We ran HISS on Ge incorporated on the Si sublattice neighboring C incorporated on the Si sublattice in beta-silicon nitride [P63/m] (overall spin moment 0 μB when the defect charge is -2, 1 μB when it is -3, metastable arrangement when it is -2) (remark: one charge is never the lowest (negative U); from an extrapolated curve; such values missed their lab check) and found that its E_rel (q = -3, from the q = -2 geometry) is 3.52 eV.
We ran r2SCAN+rVV10 on rev-vdW-DF2 geometries on an ordered monolayer of the alcohol C18H38O (R-OH → RO* + ½ H2, R = octadecyl) on bare Pt(111) substrate (molecular coverage 5 nm⁻², 1 per periodic cell) (remark: not checked against measurements) and found that its energy change per molecule on reaction of the gas with the uncoated surface (negative if energy is released) is -1.13 eV and its work function of the bare surface is 5.84 eV.
When an O atom (neighbours Zn at 1.97 Å (which has 4 O), In at 2.12 Å (6 O), In at 2.21 Å (6 O), In at 2.29 Å (3 O); 3.16 Å from the defect) at an O vacancy (charge 0; the missing O was bonded to 3 In; nearest metals In at 1.6 Å, In at 1.9 Å, In at 2.1 Å, In at 3.6 Å and In at 3.6 Å) in amorphous In-Zn oxide (In:Zn = 5:1) is calculated with r2SCAN (remark: not checked against measurements; a learned potential made the glass; with the core hole its sign may differ), the O 1s binding energy shift without final-state effects, relative to the O average in the defect-free film is 0.61 eV and the defect-induced initial-state shift in the O 1s binding energy of the same atom is -0.27 eV.
When an MFM capacitor at V = 0 (film: Pca21 Hf0.5Zr0.5O2 (001), both electrodes: IrO2 (100) with O termination) (8 cation planes thick, ordered alloy, rutile IrO2 strained to fit the film, abrupt single-domain model, polarization counted from cubic fluorite, with 1/2 O removed for each outermost cation at its top interface) is calculated with spin-polarized r2SCAN+rVV10 on geometries relaxed without spin (remark: not checked against measurements; an electrode reconstructed), the [E(P↑) − E(P↓)]/A is 0.26 J m⁻².
We ran BEEF-vdW on rescaled rev-vdW-DF2 geometries on substitutional Pd on the Si site 0.5 Å below the Si/Ti-terminated C54-TiSi2(131) surface (lattice constants ordered a < b < c) (remark: the same calculation in rev-vdW-DF2 missed its lab check on pure metals) and found that its Pd-for-Si substitution energy vs. solid palladium and silicon is -0.13 eV and its segregation energy ΔE_seg referenced to a like site 4.6 Å beneath the surface (negative values favour this site) is -1.41 eV.
We ran HSE06 on Cl incorporated on the C sublattice neighboring As incorporated on the Si sublattice in 4H-silicon carbide [P63mc] (hk configuration, Si(h) and C(k) sites, total magnetic moment 1 μ_B for q = +3 and 0 μ_B for q = +2) (remark: the pair isn't bound at some charges; such barriers missed their lab check, and real ones can be far lower) and found that its classical h⁺ capture barrier (CCD curve crossing, q_initial = +2) is 0.06 eV and its hole capture barrier from Marcus theory (initial charge state +2) is 0.06 eV.
We ran HSE06-D3(BJ)//r2SCAN+rVV10 on the etch step (*O)2SiF2 + H2O(g) → (*O)SiF2(OH) + *OH (H2O breaking the Si-O back bond; once the site has reacted with 1 HF) on α-quartz SiO2(10-10) with 7.6 vicinal silanols per nm² (lateral cell size: 1.31 nm²) (remark: not checked against measurements) and found that its adsorption energy E_ads before reaction (negative = exothermic) is -0.67 eV and its E(product) − E(separated reactants) is -0.35 eV.
When the reaction Ru(dmbd)(CO)3* → Ru(dmbd)(CO)2* + CO* on Ru(10-15) (dmbd: 2,3-dimethylbutadiene) is calculated with harmonic transition-state theory on rev-vdW-DF2 (remark: this method missed its lab check on barriers; an earlier saddle may be higher; it probably has a faster way to split), the log₁₀ of the forward rate constant k_f (s⁻¹) at 200 °C is 12.4, the log₁₀ of the forward rate constant k_f (s⁻¹) at 300 °C is 12.3 and the log₁₀ of the forward rate constant k_f (s⁻¹) at 400 °C is 12.3.